Calculated properties

We ran rev-vdW-DF2 on the reaction CH2CHO* → CHCHO* + H* on W(110) (remark: this method missed its lab check) and found that its activation barrier from the adsorbed reactant is 0.42 eV. When an S atom (in C4H9S; bonded to C, and to 3 Ru of the surface) of reacted BuSH (split into C4H9S (on Ru) and H (on Ru)) on bare Ru(0001) surface (θ = 0.99 nm⁻²) is calculated with r2SCAN on r2SCAN+rVV10 geometries (remark: other products may be lower), the Bader charge of S (ground state) is -0.33 e, the Bader charge of S (with the core hole, counting its charge) is -0.36 e and the adsorbate's gain of Bader electrons with the core hole (which overstates the charge transfer) is 0.89. When polar orthorhombic (Pca21) HfO2 with Si on 6.25% of the cation sites (stress-free, one quasi-random Hf30Si2O64 cell) is calculated with HSE06 (remark: not checked against measurements), the lattice constant a is 5.305 Å, the lattice constant b is 4.997 Å and the lattice constant c is 5.038 Å. We ran r2SCAN on an O atom (bonded to 3 Ga; 3.36 Å from the defect) at an O vacancy holding one H (charge +1; as H on metal; the missing O was bonded to 3 Ga; nearest metals Ga at 1.7 Å, Ga at 2.0 Å, Ga at 2.0 Å, Ga at 2.9 Å and Ga at 3.1 Å) in amorphous form of Ga2O3 (remark: not checked against measurements; a learned potential made the glass; without the cell's charged background, about 0.2 eV higher per unit of positive charge; with the core hole its sign may differ) and found that its initial-state O 1s binding-energy shift (relative to its element's mean in the defect-free film) is 0.57 eV and its initial-state O 1s binding-energy shift (relative to the same atom without the defect) is 0.16 eV. We ran transition-state theory on rev-vdW-DF2//r2SCAN+rVV10 on the reaction Ge-H* + Hf(NMe2)4 → Ge-Hf(NMe2)3* + HNMe2 (Hf(NMe2)4 = tetrakis(dimethylamido)hafnium) on hydrogen-passivated Si0.5Ge0.5(100)-(2×1) surface with a single H on every dimer atom (A = 1.22 nm², P = 10 Pa) (remark: this method missed its lab check on sticking probabilities; one random arrangement of the alloy) and found that its log10 of the net rate per site in s⁻¹, ignoring competing reactions (150 °C) is 1.1, its log10 of the net rate per site in s⁻¹, ignoring competing reactions (250 °C) is 0.4, its log10 of the net rate per site in s⁻¹, ignoring competing reactions (350 °C) is 0.0 and its log10 of the net rate per site in s⁻¹, ignoring competing reactions (450 °C) is -0.3. We ran rev-vdW-DF2 on the reaction CH3C(O)NCH2* → CH3C(O)NCH* + H* on Ni(111) and found that its C-H distance in the transition state (breaking bond) is 1.64 Å, its magnitude of the transition state's imaginary frequency (rigid slab) is 861 cm-1, its net Bader charge on the adsorbate in the transition state is -0.67 e and its zero-point correction to the forward barrier is -0.16 eV. When MoP in P-6m2 is calculated with PBEsol on rescaled r2SCAN geometries (remark: not checked against measurements), the bulk ballistic conductance per area at 300 K (along [2-1-10]) is 0.628 ×10¹⁵ S/m². When N_O in a-In2O3 (former O site (4 × In, originally 2.12, 2.13, 2.26, 2.36 Å), E_F at CB edge, vs. 1/2 N2 and 1/2 O2) is calculated with HISS (remark: a learned potential made the glass; not checked against measurements, and a related check on crystals missed; a single hole may be bound too weakly; one site in one model), the formation energy (charge 0) is 5.02 eV. When an O atom (bonded to 1 In, 1 Ga and 1 Zn; 2.60 Å from the defect) at interstitial H (charge +1; as a hydroxyl; nearest metals Ga at 2.4 Å, In at 2.7 Å, In at 2.8 Å, Ga at 2.9 Å and Zn at 3.0 Å) in amorphous In-Ga-Zn-O (In:Ga:Zn = 2:1:1) is calculated with LAK on r2SCAN geometries (remark: such values missed their lab check; a learned potential made the glass), the quadrupole coupling C_Q of ¹⁷O is 5.28 MHz. We ran B2GP-PLYP-D3(BJ)//ωB97X-D3(BJ) on the gas-phase dissociation Pd(allyl)H → Pd(allyl) + H (remark: not checked against measurements) and found that its bond dissociation energy at 0 K is 2.74 eV. We ran r2SCAN+rVV10//rev-vdW-DF2 on AlH(CH3)2* → Al(CH3)2* + H* on Al/Ni-terminated NiAl(110) with 8.5 preadsorbed CO per nm² (0.94 nm² of surface per periodic cell) (remark: the same calculation in rev-vdW-DF2 missed its lab check on clean surfaces' barriers; the products may have a lower form, or attract) and found that its reverse activation barrier from the separately adsorbed products is 0.46 eV. We ran HSE06 ΔSCF on r2SCAN+rVV10 geometries on a Cl atom (bonded to Al; accepting an H bond from O; one of 3 alike) of intact adsorbed AlCl3 on amorphous Al2O3 with 7.2 OH per nm² (coverage 0.90 per nm²) (remark: not checked against measurements; one small patch, and a learned potential made the glass; the surface is metastable, as it has a lower form; a bond of the surface opens) and found that its core-level Cl 2p3/2 binding-energy shift (relative to Cl bonded to Al in gaseous AlCl3) is -2.20 eV. We ran ωB97M-V without VV10//ωB97X-D3(BJ) on gaseous GeH3(OMe) (name: methoxygermane) and found that its dipole moment is 1.20 D. When the reaction SiCl2* → SiCl* + Cl* (decomposition of an adsorbed fragment; the group's Cl moves to a surface Ge atom that is bonded to its site) bridging neighbouring atoms of two dimers in one row (Ge and Ge) on otherwise clean Ge(001)-2×1 (2.56 nm² cell) is calculated with RPBE//r2SCAN+rVV10 (remark: r2SCAN+rVV10 missed its lab check on barriers), the activation barrier is 0.60 eV and the reverse barrier is 0.45 eV. When the gas-phase dissociative ionization e⁻ + n-C4H10 → nPr⁺ (rearranged) + CH3 + 2 e⁻ (parent molecule: butane) is calculated with CCSD(T)//ωB97X-D3(BJ), the thermochemical threshold energy at 0 K is 11.03 eV. When the third transition state (TS3) in the mechanism by which H2SO4 breaks the Si–O bond of SiF3-OSiH3 (a cluster representing SiO2) in water (3 further explicit waters, etchant at 1 mol/L, its parts already together, associative path; at this point: Si-O breaks) is calculated with B3LYP-D4/C-PCM, the Si-O distance (bond to the leaving group) is 2.310 Å and the magnitude of the imaginary frequency is 136 cm-1. We ran B2GP-PLYP-D3(BJ)//ωB97X-D3(BJ) on the reaction AlH(NiPr2)(g) + e⁻ → Al(NiPr2)(g) + H⁻(g) (remark: not checked against measurements) and found that its thermochemical threshold energy at 0 K is 1.21 eV. We ran r2SCAN+rVV10 on the reaction [C3H8Si]H* + RuO4 → [C3H8Si]ORuO2(OH)* at a full inhibitor layer of (dimethylamino)trimethylsilane (bound by SiMe3(NMe2) + H* → SiC3H9* + C2H7N; 0.7 per nm²) on methylated amorphous SiO2 with 2.8 × 10¹⁴ Si-CH3/cm² and 1.4 × 10¹⁴ OH/cm² (SiOCH model) (cell footprint 1.45 nm²) (remark: not checked against measurements; one patch of a glass that a learned potential made; the slab may have a lower form) and found that its reaction energy (from the separated reactants to the adsorbed products) is -0.88 eV. When interstitial C at the coincidence interface of tetragonal MoSi2(110) with β-Si3N4(0001) (energetically preferred interstitial site, solute coverage of one atom per 0.53 nm², surface unit cells matched 3:1, relative rotation 29.9°, 3.1% and 2.8% strain on Si3N4) is calculated with r2SCAN (remark: not checked against measurements; an idealized interface, with no sites tried inside the Si3N4), the segregation energy from an interstitial site in bulk MoSi2 (negative if bound) is -4.98 eV. When an O atom (bonded to 3 In and 1 Zn; 2.82 Å from the defect) at an O vacancy holding one H (charge -1; as H on metal; the missing O was bonded to 1 In and 2 Zn; nearest metals Zn at 1.9 Å, In at 2.2 Å, Zn at 2.4 Å, Ga at 3.0 Å and Zn at 3.5 Å) in amorphous InGaZnO4 is calculated with r2SCAN (remark: such values missed their lab check; a learned potential made the glass; metals trap two of the electrons, and in HSE06 such forms are almost never as stable as charge +1), the quadrupole coupling C_Q of ¹⁷O is 3.13 MHz and the field-gradient asymmetry η is 0.53. We ran scalar-relativistic ωB97M-V on a free pair of neutral oxygen and bismuth atoms (b = 0 trajectory on the lowest electronic state found, as a function of relative translational energy) (remark: not checked against measurements; lacks spin-orbit coupling, which matters here) and found that its distance of closest approach (at 1 eV) is 1.531 Å, its distance of closest approach (at 3 eV) is 1.480 Å, its distance of closest approach (at 10 eV) is 1.365 Å, its distance of closest approach (at 30 eV) is 1.199 Å and its distance of closest approach (at 100 eV) is 0.963 Å. We ran r2SCAN on a Zn atom (bonded to 4 O; 3.05 Å from the defect) at an O vacancy (charge +2; the missing O was bonded to 2 In and 1 Zn; nearest metals Zn at 2.1 Å, In at 2.4 Å, In at 2.4 Å, Zn at 3.0 Å and In at 3.3 Å) in amorphous In-Ga-Zn-O (In:Ga:Zn = 5:1:6) (remark: not checked against measurements; a learned potential made the glass; includes a lasting rearrangement of the glass; without the cell's charged background, about 0.2 eV higher per unit of positive charge; with the core hole its sign may differ) and found that its initial-state Zn 1s binding-energy shift (relative to its element's mean in the defect-free film) is -0.13 eV and its initial-state Zn 1s binding-energy shift (relative to the same atom without the defect) is 0.06 eV. When an isolated slab with 2 metal-atom layers built from bulk P21/c Hf0.5Zr0.5O2 in the (111) orientation (Hf and Zr planes interleaved one by one, at the film's relaxed in-plane lattice constants, as-cut reference areas, both faces bare) is calculated with r2SCAN+rVV10 (remark: not checked against measurements; the film left that phase as it relaxed, and what it became depends on the search), the lower principal in-plane strain from the bulk's lattice (positive if tensile) is -14.14 %, the higher principal in-plane strain from the bulk's lattice (positive if tensile) is -5.06 % and the energy gained by relaxing the in-plane lattice is 380.8 meV per cation. When the vacancy–silicon complex (V_C–Si_C) in 4H-SiC in P63mc (polytype 4H, defect charge +2, local symmetry C1) is calculated with HSE06 at r2SCAN's lattice, the mean distance from Si to 4 Si neighbours (for the defect's Si) is 2.178 Å.